First-principles data

Compound & System & Functional & Remark & Result \\
\hline
SiO$_2$ on Si$_{0.75}$Ge$_{0.25}$(001) strained to the silicon lattice & Si dangling bond (backed by two Si and one Ge, a model of the Pb1 centre) with added O near the interface, 1.0 Å into the Si0.75Ge0.25 from interface 1 & HSE & one site in one model; the site was built around H, so may be tight; a lower structure may be missing; the passivant also bonds to other atoms; its rebonding leaves an atom further out short of a bond; its depth differs with its charge; not checked against measurements & passivation reaction energy (negative if exothermic) exchanging atoms with O2 molecules (Fermi level at mid-gap of Si0.75Ge0.25) -4.17 eV; passivation reaction energy (negative if exothermic) from H2O, releasing H2 (Fermi level at mid-gap of Si0.75Ge0.25) -1.55 eV \\
sulfur vacancy with an added oxygen atom near the interface of amorphous HfO$_2$ deposited on monolayer WS$_2$ & 1.5 Å into the monolayer WS2 from interface 1 & r²SCAN+rVV10 & one site in one model; not checked against measurements & passivation reaction energy (negative if exothermic) exchanging atoms with O2 molecules (Fermi level at mid-gap of monolayer WS2) -4.60 eV; passivation reaction energy (negative if exothermic) from H2O, releasing H2 (Fermi level at mid-gap of monolayer WS2) -2.12 eV \\
N vacancy with added O near the SiO$_2$/Si$_3$N$_4$ interface & 0.7 Å into the amorphous Si3N4 from interface 1 & HSE & one site in one model; the defect moves or rebonds away from this site; not checked against measurements & passivation reaction energy (negative if exothermic) exchanging atoms with O2 molecules (Fermi level at mid-gap of amorphous Si3N4) -5.07 eV; passivation reaction energy (negative if exothermic) from H2O, releasing H2 (Fermi level at mid-gap of amorphous Si3N4) -2.45 eV \\
V_N–O pair near the Si$_3$N$_4$/GaN heterointerface on the polar faces & 1.5 Å into the amorphous Si3N4 from interface 1, the Ga face, (0001), of GaN against Si3N4 & r²SCAN & one site in one model; the defect moves or rebonds away from this site; not checked against measurements & passivation reaction energy (negative if exothermic) exchanging atoms with O2 molecules (Fermi level at mid-gap of GaN) -5.12 eV; passivation reaction energy (negative if exothermic) from H2O, releasing H2 (Fermi level at mid-gap of GaN) -2.64 eV \\
regular Si-Si bond with an added O atom near the Si$_4$O$_5$N$_2$/Si(001) interface & 0.1 Å into the amorphous Si4O5N2 from interface 2 & HSE & one site in one model; a lower state of another sort isn't counted; the defect moves or rebonds away from this site; not checked against measurements & passivation reaction energy (negative if exothermic) exchanging atoms with O2 molecules (Fermi level at mid-gap of Si) -3.36 eV; passivation reaction energy (negative if exothermic) from H2O, releasing H2 (Fermi level at mid-gap of Si) -0.74 eV \\